Computed values

Si:HfO2, tetragonal P42/nmc, 6.25% cation-site substitution, dopants ordered into adjacent cation planes in turn perpendicular to the polar-phase c axis, Hf30Si2O64 periodic cell, no epitaxial constraint, relaxed lattice | r2SCAN+rVV10 (remark: this method missed its lab check; the tetragonal cell is distorted, and is tetragonal only on average; the cell is held, and may deform if free; linear only in small fields) | mean static dielectric constant at fixed strain 39.2 | minimum principal value of the static relative permittivity tensor at fixed strain 19.2 | intermediate principal static κ at fixed strain 40.7 | ε_max^S (static, largest principal value) 57.6
gas-phase ion-pair formation e⁻ + CrMe → Cr⁺ + CH3⁻ + e⁻ | PBE0-D3(BJ)//ωB97X-D3(BJ) (remark: not checked against measurements) | 0 K thermochemical threshold energy 9.00 eV
MoO2Cl2* + Si* → MoO2Cl* + SiCl* on Mo(110) (16.9 Si/nm² precoverage), 1.12 nm² surface supercell | RPBE//rev-vdW-DF2 (remark: this method puts whole depositions too far uphill; the surface itself rearranges; the layer rearranges into a higher form than its reference, and a lower one may exist; a ligand has nearly left the adsorbed molecule) | ΔE_r (each adsorbed species calculated separately) -1.08 eV
gaseous tris(dimethylamido)aluminium (Al(NMe2)3), Al atom (bonded to 3 N), isolated molecule | RPBE ΔSCF on r2SCAN+rVV10 geometries (remark: its lab check passed, but lacked some of these elements) | Al 2p3/2 XPS peak shift in binding energy, referenced to Al with 3 bonded Cl neighbours in AlCl3 vapour -3.79 eV